Calculated properties

crystal & system & method & remark & result \\
\hline
scission of the Si-N bond of Si(NH$_2$)$_2$(OH)-NHSiH$_3$ (a Si3N4 model cluster) by HF$_2$⁻ in aqueous solution & 3 additional explicit H₂O, etchant at 1 mol L⁻¹, alternative pathway (associative) rather than the lowest found & r2SCAN-D4/SMD//B3LYP-D4 & this method missed its lab check; ωB97M-V's Si-N barriers are far below those from measured etch rates & Gibbs free energy barrier at 25 °C (largest rise from the reactants or any preceding minimum) 74.8 kJ mol⁻¹ \\
Si(OSiH$_3$)F$_2$-OSiH$_3$ + OH⁻ + N(CH$_3$)$_4$⁺ reaction (aqueous, Si-O cleavage, SiO$_2$ cluster model) & 3 additional explicit water molecules, 1 M preassociated etchant, associative pathway & ωB97M-V/SMD//B3LYP-D4 & this method missed its lab check & Gibbs free energy barrier at 25 °C (largest rise from the reactants or any preceding minimum) 65.6 kJ mol⁻¹; log10 of the reaction rate per bond in 1/s from the Eyring equation at 25 °C with the preassociated etchant complex at 1 M 1.3 \\
H$_3$O⁺-promoted acid hydrolysis of the Si–N bond at the Si(NH$_2$)$_2$-NH unit of the silicon nitride model ring Si(NH$_2$)$_2$NH(SiH$_2$NH)$_2$ in water & plus 3 explicit H2O, etchant conc. 1 M, proceeding associatively & r2SCAN-D4/SMD//B3LYP-D4 & this method missed its lab check; probably overstates the barrier, as another protonated group would leave first; another path, with a much lower barrier, may be taken instead; ωB97M-V's Si-N barriers are far below those from measured etch rates & Gibbs free energy barrier at 25 °C (largest rise from the reactants or any preceding minimum) 54.7 kJ mol⁻¹; log10 of the Eyring rate constant per bond (s⁻¹) at 25 °C and 1 M etchant 3.2 \\
neutral aqueous hydrolysis of Si(OH)$_2$F–OSiH$_3$ (a cluster mimicking SiO$_2$) at the Si–O bond & +3 explicit H2O, pure H2O, associative & ωB97M-V/C-PCM//B3LYP-D4 & this method missed its lab check & Gibbs free energy barrier at 25 °C (largest rise from the reactants or any preceding minimum) 55.2 kJ mol⁻¹; log10 of the reaction rate per bond in 1/s from the Eyring equation for pure water at 25 °C 3.1 \\
the aqueous cleavage of the Si-O bond of SiF3-OB(OH)2 (a cluster model of borosilicate glass) by acid hydrolysis with H3O⁺ & 3 further explicit waters, etchant at 1 mol/L, associative path & ωB97M-V/C-PCM//B3LYP-D4 & this method missed its lab check; a lower path may exist; probably too high, as the hydronium must stay beside the bond & Gibbs free energy barrier at 25 °C (largest rise from the reactants or any preceding minimum) 80.5 kJ mol⁻¹; log10 of the Eyring rate constant per bond (s⁻¹) at 25 °C and 1 M etchant -1.3 \\
cleavage of the Si-H bond in Si(OH)$_2$F-H by aqueous F⁻ & 3 additional explicit H₂O, etchant at 1 mol L⁻¹, alternative pathway (associative) rather than the lowest found & PBE0-D3(BJ)/SMD//B3LYP-D4 & this method missed its lab check & Gibbs free energy barrier at 25 °C (largest rise from the reactants or any preceding minimum) 80.2 kJ mol⁻¹ \\
Si(OH)$_2$F-OSi(OH)$_3$ + HF$_2$⁻ + NH$_4$⁺ reaction (aqueous, Si-O cleavage, SiO$_2$ cluster model) & 3 additional explicit water molecules, 1 M preassociated etchant, associative pathway & ωB97M-V/C-PCM//B3LYP-D4 & this method missed its lab check & Gibbs free energy barrier at 25 °C (largest rise from the reactants or any preceding minimum) 41.9 kJ mol⁻¹; log10 of the reaction rate per bond in 1/s from the Eyring equation at 25 °C with the preassociated etchant complex at 1 M 5.4 \\
Si(SiH$_3$)$_2$(OH)-SiH$_3$ + HF$_2$⁻ + NH$_4$⁺ (aqueous Si–Si cleavage, Si cluster model) & 3 extra explicit H2O, [preassociated etchant] = 1 M, associative alternative to the lowest-energy path found & PBE0-D3(BJ)/SMD//B3LYP-D4 & this method missed its lab check; rough, as a constrained structure stands in for a saddle & Gibbs free energy barrier at 25 °C (largest rise from the reactants or any preceding minimum) 85.3 kJ mol⁻¹ \\